Simulation summary

According to r²SCAN, a Ge vacancy with added 4 H near the interface of pseudomorphic Si0.5Ge0.5 on Si(001) (3.5 Å into the Si0.5Ge0.5 from interface 1) (remark: one site in one model; shallow levels aren't counted) has a stable charge from the valence band maximum to the conduction band minimum of Si0.5Ge0.5 of 0.00 e.